Computed values

Task: estimate the r2SCAN+rVV10 result for vanadium incorporated on the Si sublattice in Zn2SiO4-II (1 in 4).
Answer: total magnetic moment per cell 1 μB and maximum site-projected spin moment 0.798 μB

Q: What does AM05 give for the point defect Zn(Fe) in La2FeAlO6 [I4/m, No. 87] (1 in 4) (remark: not the ground state)?
A: The total magnetic moment per cell is 13.99 μB and the maximum site-projected spin moment is 3.933 μB.

Q: What does PBEsol give for the point defect Zn(Br)^{×} in RbZn2BO3Br2 [R32, No. 155] (36-atom cell)?
A: The total magnetic moment per cell is 1 μB and the maximum site-projected spin moment is 0.144 μB.

Q: What does MGGAC give for the point defect I(Te) (site 1 of 2) in MgCu2SiSTe3 [Cm, No. 8] (1 in 12)?
A: The total magnetic moment per cell is 1.002 μB and the maximum site-projected spin moment is 0.259 μB.

Q: What does HSE06 give for a neutral W vacancy in WCl4 [C2/m] (40-atom cell)?
A: The total magnetic moment per cell is 0.000 μB and the maximum site-projected spin moment is 0.323 μB.

Task: estimate the r2SCAN result for a neutral Cu interstitial in LiBH4 [Ama2] (48-atom cell) (remark: doubtful).
Answer: total magnetic moment per cell 1 μB

Task: estimate the BEEF-vdW result for Na substituting for Zn in spinel ZnGa2O4 [Fd-3m] (1 in 8).
Answer: total magnetic moment per cell 0.998 μB and maximum site-projected spin moment 0.087 μB

Task: estimate the r2SCAN result for a neutral Ca vacancy in Ca2NH [Fd-3m] (32-atom cell).
Answer: total magnetic moment per cell 2 μB and maximum site-projected spin moment 0.575 μB

Q: What does vdW-DF2 give for the point defect Si(N) in P4N3Cl11 [R3, No. 146] (1 in 6)?
A: The total magnetic moment per cell is 1.002 μB and the maximum site-projected spin moment is 0.234 μB.

Task: estimate the PBEsol result for the point defect Cs(Ba) (12-fold site) in Ba2Ta2O7 [Cmcm, No. 63] (1 in 8) (remark: doubtful: the moment doesn't fit the electron count, so bands are partly filled on this k-mesh).
Answer: total magnetic moment per cell 0.569 μB and maximum site-projected spin moment 0.042 μB

Task: estimate the TASK result for Tl substituting for Sn in Nb2FePtSn2 [Fdd2] (1 in 8) (remark: doubtful).
Answer: total magnetic moment per cell 1 μB

Task: estimate the r2SCAN result for the point defect Vac(P)^{×} (site 6 of 7) in Al6BP7 [R3m, No. 160] (42-atom cell).
Answer: total magnetic moment per cell 1 μB

Q: What does PBEsol give for a neutral Ba vacancy (12-fold site) in BaBr2F8 [I-4] (44-atom cell)?
A: The total magnetic moment per cell is 2 μB and the maximum site-projected spin moment is 0.100 μB.

Q: What does PBEsol give for the point defect Ce(Ba) in cubic perovskite BaSnO3 (1 in 8) (remark: doubtful)?
A: The total magnetic moment per cell is 1.259 μB and the maximum site-projected spin moment is 0.986 μB.

Q: What does r2SCAN+rVV10 give for the point defect Vac(P)^{×} (site 3 of 5) in In7GaP5As3 [P3m1, No. 156] (48-atom cell) (remark: doubtful: the moment doesn't fit the electron count, so bands are partly filled on this k-mesh)?
A: The total magnetic moment per cell is 0.875 μB and the maximum site-projected spin moment is 0.073 μB.

Q: What does r2SCAN give for the point defect B(Fe)^{×} in FeB2O4 [C2/c, No. 15] (28-atom cell) (remark: not the ground state)?
A: The total magnetic moment per cell is 11 μB and the maximum site-projected spin moment is 3.608 μB.